1. gaseous Co(SiClF2)Cl: ωB97M-V//ωB97X-D3(BJ) (remark: a ground state's spin is unsure) ground-state spin multiplicity 4
2. gaseous Mo(NH2)Cl3: ωB97M-V//ωB97X-D3(BJ) ground-state spin multiplicity 3
3. gaseous Cu(CH3N(CH3)CH2CH(CH2)O)(dmap), dmap: 1-dimethylamino-2-propoxide: ωB97M-V//ωB97X-D3(BJ) (remark: a species has a lower, rearranged form) ground-state spin multiplicity 1
4. gaseous Ni(HCOO)(acac), acac: acetylacetonate: ωB97M-V//ωB97X-D3(BJ) (remark: a ground state's spin is unsure) ground-state spin multiplicity 3
5. gaseous Mo(acac)3⁻, anion of: tris(acetylacetonato)molybdenum: ωB97M-V//ωB97X-D3(BJ) (remark: spin-contaminated) spin multiplicity of the ground state 3
6. gaseous Rh(NH2)F5: ωB97M-V//ωB97X-D3(BJ) (remark: spin-contaminated) ground-state spin multiplicity 2
7. gaseous Ni(EtCp)(HCOO): ωB97M-V//ωB97X-D3(BJ) ground-state spin multiplicity 3